Simulation summary

rev-vdW-DF2 predicts that the band of the O-H stretch of hydrogen-bonded OH bonded to Si (one mode per cell) at the reacting site after the step O-Ru(C5H5)* + H2O + H2O → O-Ru(OH)* + CpH + H2O (earlier: RuCp2 binds at O-H and loses Cp as CpH) on alpha-cristobalite SiO₂ (101) surface carrying 4.9 × 10¹⁴ single silanols/cm² (cell area 1.6 nm²) (remark: such values missed their lab check in r2SCAN+rVV10; the product may have lower forms) has a wave number (harmonic) of 3157 cm^-1.
DFT-r2SCAN gives carbon at the oxygen position complexed with zirconium at the hafnium position in o-HfO₂ [Pca2₁, #29] (charge -2, at a 4-fold site of O, C1 symmetry, local vibrational mode: the only one) (remark: its lab check passed, but had no case like this) a wave number within the harmonic approximation of 860 cm^-1 and a vibrational frequency in the harmonic approximation with the defect's C labelled as ¹³C rather than ¹²C of 833 cm^-1.
rev-vdW-DF2 predicts that the band of the S-C stretch of CH2 bonded to C and S (one mode per cell) at the reacting site after the step EtSH → SEt* + H* (EtSH dissociates at a bond to H) on adsorbate-free Ru(0001) (cell area 1.0 nm²) (remark: such values missed their lab check in r2SCAN+rVV10; the product may have lower forms) has a wave number (harmonic) of 597 cm^-1.
rev-vdW-DF2 predicts that the band of the symmetric Si-C stretch of CH3 bonded to Si (mixed with the Al-O stretch of O bonded to Al and Si; one mode per cell) at the reacting site after the step O-H* + SiMe3(NMe2) → O-SiMe3* + HNMe2 on a-Al₂O₃ surface at a coverage of 7.2 OH/nm² (cell area 1.1 nm²) (remark: such values missed their lab check in r2SCAN+rVV10; one small patch, and a learned potential made the glass; the product may have lower forms) has a wave number (harmonic) of 634 cm^-1.
r²SCAN+rVV10 gives a gain peak (mostly the symmetric C-H stretch of CH3 bonded to N) in the infrared difference spectrum (after less before, reacting groups only, field normal to the surface, 20 cm-1 line width) of the step N-H* + Mo(NtBu)2(NMe2)2 → N-Mo(NtBu)2(NMe2)* + HNMe2 on β-Si₃N₄(0001) with surface densities of 6.0 nm⁻² for NH₂ and 6.0 nm⁻² for NH (cell area 1.5 nm²) (remark: such values missed their lab check in r2SCAN+rVV10; the product may have lower forms) a wave number (harmonic) of 2932 cm^-1.
PBEsol at r²SCAN's lattice predicts that a lithium interstitial defect in GaN (charge +1, C3v symmetry, local vibrational mode: the highest of 2, 2-fold degenerate, in a phonon gap) (remark: its lab check passed, but had no case like this) has a wave number within the harmonic approximation of 506 cm^-1.
rev-vdW-DF2 predicts that the band of the O-H stretch of weakly hydrogen-bonded OH bonded to Ga and In (one mode per cell) at the reacting site before the step O-H* + O-Si(SiCl3)Cl2* → (O)2Si(SiCl3)Cl* + HCl (earlier: Si2Cl6 binds at O-H and loses Cl as HCl; SiCl3 = trichlorosilyl) on a-InGaZnO₄ surface at a coverage of 6.9 OH/nm² (cell area 1.2 nm²) (remark: such values missed their lab check in r2SCAN+rVV10; one small patch, and a learned potential made the glass) has a wave number (harmonic) of 3583 cm^-1.
rev-vdW-DF2 gives the band of the symmetric Si-O stretch of O bonded to C and Si (mixed with the skeletal bend at CH bonded to two C; the lower in wavenumber of 2 such; one mode per cell) at the reacting site after the step Si-H* + SiPh(OMe)3 → Si-SiPh(OMe)2* + MeOH on Si(100)-(2×1), with one H on each dimer atom (1.2 nm² cell) (remark: the product may have lower forms) a wave number (harmonic) of 666 cm^-1.